Calculated properties

Compound  Symmetry  Functional  Result
GaNi14Sb  No. 123  r2SCAN  total magnetic moment per atom 0.5 μB per atom
Ir5Sc2Si2Zn  No. 127  r2SCAN  unscreened plasma energy of the conduction electrons 3.12 eV; smallest principal value of unscreened ħω_p 1.59 eV; position of the lowest plasmon resonance 20.12 eV; αs (opaque sample) 43 %; daylight transmittance of a 10 nm film 24 %; width of the energy range where the principal components of Re ε differ in sign 0.00 eV
Ag6CuF8  No. 12  r2SCAN+U  E_form -1.3 eV atom⁻¹
RaCuFeCmO5  No. 99  r2SCAN+U shifted to the HSE06 gap  computed absorption threshold measured from the band-gap energy 0.61 eV; E_onset (direct absorption, α = 10/μm) 3.29 eV; α_direct at λ = 589 nm 0.00 per μm; ideal solar cell efficiency η (thickness L = 0.5 μm, direct absorption) 4.3 %